DFT-r2SCAN predicts that triclinic Gd3CuO6 [P-1] has an elastic constant (C11) of 228 GPa, an elastic constant (C12) of 103 GPa, an elastic constant (C13) of 125 GPa, an elastic constant (C22) of 329 GPa, an elastic constant (C23) of 65.5 GPa and an elastic constant (C33) of 163 GPa.
DFT-r2SCAN gives ScNb2C2 [C2/c] an elastic constant (C11) of 319 GPa, an elastic constant (C12) of 107 GPa, an elastic constant (C13) of 139 GPa, an elastic constant (C22) of 331 GPa, an elastic constant (C23) of 90.1 GPa and an elastic constant (C33) of 366 GPa.
DFT-r2SCAN gives cubic NbNi4Cu [F-43m] an elastic constant (C11) of 335 GPa, an elastic constant (C12) of 167 GPa and an elastic constant (C44) of 120 GPa.
DFT-r2SCAN predicts that cubic LuRu [Pm-3m] has an elastic constant (C11) of 240 GPa, an elastic constant (C12) of 84.3 GPa and an elastic constant (C44) of 45.7 GPa.
DFT-r2SCAN predicts that tetragonal Y2Pt3GaAl4 [P-4m2] has an elastic constant (C11) of 136 GPa, an elastic constant (C12) of 116 GPa, an elastic constant (C13) of 114 GPa, an elastic constant (C33) of 176 GPa, an elastic constant (C44) of 36.3 GPa and an elastic constant (C66) of 31.7 GPa.
DFT-r2SCAN gives tetragonal Sc2CoCu2 [I4/mmm] an elastic constant (C11) of 168 GPa, an elastic constant (C12) of 81.8 GPa, an elastic constant (C13) of 74.6 GPa, an elastic constant (C33) of 169 GPa, an elastic constant (C44) of 58.1 GPa and an elastic constant (C66) of 81.1 GPa.
r2SCAN+rVV10 predicts that orthorhombic HgIn4Se3 [Pmn2_1] (remark: elastically unstable) has an elastic constant (C11) of 49.9 GPa, an elastic constant (C12) of 31.4 GPa, an elastic constant (C13) of 25.2 GPa, an elastic constant (C22) of 46.4 GPa, an elastic constant (C23) of 32.8 GPa and an elastic constant (C33) of 34.9 GPa.
r2SCAN+rVV10 predicts that monoclinic Ba4Te3F2 [C2/m] has an elastic constant (C46) of 2.8 GPa.
DFT-r2SCAN predicts that monoclinic PdCu3Au [C2/c] has an elastic constant (C11) of 251 GPa, an elastic constant (C12) of 149 GPa, an elastic constant (C13) of 94.3 GPa, an elastic constant (C22) of 223 GPa, an elastic constant (C23) of 137 GPa and an elastic constant (C33) of 264 GPa.
r2SCAN+rVV10 gives orthorhombic KAuS [Cmcm] an elastic constant (C44) of 16.2 GPa, an elastic constant (C55) of 6.9 GPa and an elastic constant (C66) of 5.4 GPa.
DFT-r2SCAN gives orthorhombic CoInAs [Pmn2_1] an elastic constant (C11) of 128 GPa, an elastic constant (C12) of 82.6 GPa, an elastic constant (C13) of 71.3 GPa, an elastic constant (C22) of 102 GPa, an elastic constant (C23) of 102 GPa and an elastic constant (C33) of 145 GPa.
r2SCAN+U predicts that triclinic ZnVO3 [P-1] has an elastic constant (C44) of 45.9 GPa, an elastic constant (C55) of 29.9 GPa, an elastic constant (C66) of 103 GPa, an elastic constant (C14) of -8.4 GPa, an elastic constant (C15) of -54.5 GPa and an elastic constant (C16) of 1.4 GPa.
DFT-r2SCAN gives tetragonal Ru2WAl [P4/mmm] an elastic constant (C11) of 411 GPa, an elastic constant (C12) of 191 GPa, an elastic constant (C13) of 217 GPa, an elastic constant (C33) of 389 GPa, an elastic constant (C44) of 173 GPa and an elastic constant (C66) of 169 GPa.
DFT-r2SCAN predicts that orthorhombic MnSiN2 [Pna2_1] has an elastic constant (C11) of 315 GPa, an elastic constant (C12) of 130 GPa, an elastic constant (C13) of 106 GPa, an elastic constant (C22) of 319 GPa, an elastic constant (C23) of 134 GPa and an elastic constant (C33) of 364 GPa.
r2SCAN+rVV10 gives dilithium 4,4'-biphenyldicarboxylate (C14H8Li2O4) an elastic constant (C11) of 194 GPa, an elastic constant (C12) of 39.1 GPa, an elastic constant (C13) of 30.9 GPa, an elastic constant (C22) of 34.8 GPa, an elastic constant (C23) of 21.5 GPa and an elastic constant (C33) of 21.0 GPa.
DFT-r2SCAN gives monoclinic CaSO3 [P2_1/m] an elastic constant (C11) of 160 GPa, an elastic constant (C12) of 44.4 GPa, an elastic constant (C13) of 44.7 GPa, an elastic constant (C22) of 149 GPa, an elastic constant (C23) of 33.1 GPa and an elastic constant (C33) of 128 GPa.
DFT-r2SCAN predicts that orthorhombic MoPd [Pmma] has an elastic constant (C11) of 476 GPa, an elastic constant (C12) of 141 GPa, an elastic constant (C13) of 158 GPa, an elastic constant (C22) of 444 GPa, an elastic constant (C23) of 153 GPa and an elastic constant (C33) of 402 GPa.
r2SCAN+rVV10 gives orthorhombic Ba2BiAlS5 [Cmc2_1] an elastic constant (C44) of 19.2 GPa, an elastic constant (C55) of 38.4 GPa and an elastic constant (C66) of 28.4 GPa.
r2SCAN+rVV10 gives SrSe2F10 [C2/c] an elastic constant (C46) of 8.1 GPa.
DFT-r2SCAN predicts that hexagonal Ta2Fe3Si [P6_3/mmc] has an elastic constant (C11) of 414 GPa, an elastic constant (C12) of 120 GPa, an elastic constant (C13) of 89.9 GPa, an elastic constant (C33) of 379 GPa and an elastic constant (C44) of 98.1 GPa.
DFT-r2SCAN predicts that monoclinic SrSn2F6 [C2/c] (remark: elastically unstable) has an elastic constant (C44) of -1.5 GPa, an elastic constant (C55) of 12.2 GPa, an elastic constant (C66) of 26.4 GPa, an elastic constant (C15) of -6.4 GPa, an elastic constant (C25) of -3.6 GPa and an elastic constant (C35) of -1.2 GPa.
DFT-r2SCAN gives monoclinic Nb2S [C2/m] an elastic constant (C44) of 67.3 GPa, an elastic constant (C55) of 35.1 GPa, an elastic constant (C66) of 76.2 GPa, an elastic constant (C15) of 2.5 GPa, an elastic constant (C25) of -5.5 GPa and an elastic constant (C35) of -10.3 GPa.
DFT-r2SCAN gives monoclinic Sc3Ir7P4 [C2/m] an elastic constant (C44) of 77.1 GPa, an elastic constant (C55) of 105 GPa, an elastic constant (C66) of 124 GPa, an elastic constant (C15) of -7.2 GPa, an elastic constant (C25) of 7.7 GPa and an elastic constant (C35) of 30.2 GPa.
DFT-r2SCAN gives orthorhombic Mo3FeB3 [Cmcm] an elastic constant (C44) of 184 GPa, an elastic constant (C55) of 230 GPa and an elastic constant (C66) of 232 GPa.